DFT results

| formula | symmetry | case | theory | remark | result |
|---|---|---|---|---|---|
| tetragonal SnGe2 | No. 141 | - | LDA | doubtful: it includes the strain energy of another functional's geometry | heat of formation 0.05 eV/atom |
| rhombohedral BaNa4P2 | No. 166 | - | TASK | - | calculated direct band gap 2.624 eV |
| orthorhombic B5PAs2Sb2 | No. 44 | - | r²SCAN | - | V/N 14.9 Å³/atom |
| trigonal Sn4Ge7Si | No. 156 | - | PBEsol | - | V/N 26.3 Å³/atom |
| tetragonal Be4CsP3 | No. 123 | - | LDA | doubtful | ε∞ (isotropic average) 8.419; n∞ (orientational average) 2.902 |
| hexagonal Al3PAs2 | No. 186 | uniaxial strain ε = -1% along [1-100] | HSE06 | - | calculated direct band gap 2.670 eV |
| tetragonal AuY2LiO2Te2 | No. 115 | uniaxial strain ε = +1.6% along [100] | HISS | - | calculated direct band gap 2.380 eV; strain energy per atom 1.922 meV/atom; axial stress under uniaxial loading (tensile positive) 1.942 GPa |
| ScBi3As4O16 | P2 | - | PBEsol | - | heat of formation -1.57 eV/atom |
| orthorhombic PdPtRhY | No. 47 | - | HSE06 | - | incompressibility 162 GPa |
| MnNi3S4 | P-43m | - | BEEF-vdW | - | calculated electronic band gap 0.00 eV |
| orthorhombic Sn5Ge4Si | No. 44 | sheared by +0.75% between the [001] and [100] axes | PBEsol | without LO-TO splitting | ω_max(Γ) 328 cm⁻¹ |
| rhombohedral Pb5SSeTe3 | No. 160 | - | PBEsol | doubtful | mh* (harmonic average over directions) 0.106 m0 |